PbZnSe2 [I-42d] was studied in PET-OMAD-S (machine-learned potential) (remark: doubtful: it relaxed to a cell whose proportions differ from the given one's by over 8%), where its formation energy equals -0.45 eV per atom. Within PBEsol, rhombohedral BaF6Re [R-3, no. 148] is found to have a formation energy of -2.75 eV per atom. trigonal C2HfMo2N [P3m1, no. 156] was studied in TPSS (remark: doubtful: it includes the strain energy of another functional's geometry), where its formation energy equals -0.50 eV per atom. Within PBEsol, tetragonal Sb3Ti2Zn [P-4m2, no. 115] is found to have a formation energy of -0.40 eV per atom. monoclinic CMo3N3Ru [Pm, no. 6] was studied in HSE06, where its formation energy equals -0.10 eV per atom. Within GAM, orthorhombic AgCs2O2Rb3Te [Pmm2, no. 25] is found to have a formation energy of -0.81 eV per atom. Within LDA, MoAsP [C2/m] is found to have a formation energy of -0.43 eV per atom. Within HSE06, hexagonal CsNaPRb [P63mc, no. 186] is found to have a formation energy of -0.24 eV per atom. cubic Ta2TiW [Fm-3m, no. 225] was studied in HSE06, where its formation energy equals 0.01 eV per atom. Within RPA@r²SCAN, GaAsO3 [R3m] is found to have a formation energy of -1.67 eV per atom. Within LDA, orthorhombic Cu2MgS2Se2Si [Fmm2, no. 42] is found to have a formation energy of -0.66 eV per atom. tetragonal AlGaPd2 [P4/mmm, no. 123] was studied in r²SCAN, where its formation energy equals -0.72 eV per atom. Within SevenNet-l3i5+D3(BJ) (machine-learned potential), orthorhombic Cd3F8Mg [Immm, no. 71] is found to have a formation energy of -2.55 eV per atom. tetragonal AsHfP [P4/nmm, no. 129] was studied in TM, where its formation energy equals -0.93 eV per atom. Sr2CaO3 [P-3m1] was studied in LDA, where its formation energy equals -3.13 eV per atom. Within SevenNet-l3i5+D3(BJ) (machine-learned potential), tetragonal GeInNaO4 [I-4, no. 82] is found to have a formation energy of -1.65 eV per atom.